Computed values

Compound; Symmetry; Theory; Remark; Magnetization M [μ_B/atom]
TiLiOF3; No. 7; r2SCANh; -; 0.00
PdAg2O3; No. 12; r2SCAN meta-GGA; -; 0.00
Sn4Ga3Hg2Cu3Te16; No. 81; HSE06 hybrid DFT; -; 0.00
PdIn2GeS4; P1; r2SCAN meta-GGA; -; 0.00
WMg6O8; No. 65; r2SCAN meta-GGA; -; 0.00
Zr8CdMgN12; No. 10; r2SCAN meta-GGA; -; 0.00
Fe2Sr3O5Cl2; No. 139; r2SCAN+U; -; 0.00
BiSr2I; No. 227; r2SCAN+rVV10; -; 0.00
AlInZnGeN4; No. 82; r2SCANh; -; 0.00
zinc-blende InSb; -; r2SCAN+rVV10; -; 0.00
Ni5Na2O10; No. 12; r2SCAN+U; the magnetic order is undecided; 0.12
InPd2Sb; No. 123; DFT (PBEsol); -; 0.00